Simulation summary

| crystal | case | functional | minimum S-Rh distance [Å] | Bader-analysis charge state of the sulfur solute (negative = electrons gained) [e] | increase in normal expansion over the pure, solute-free grain boundary [Å] |
|---|---|---|---|---|---|
| S impurity at the fcc Rh Σ9 (221)[1-10] symmetric tilt GB | interstitial, 1.15 solute atoms per nm² | DFT (r2SCAN) | 2.20 | -0.33 | 0.12 |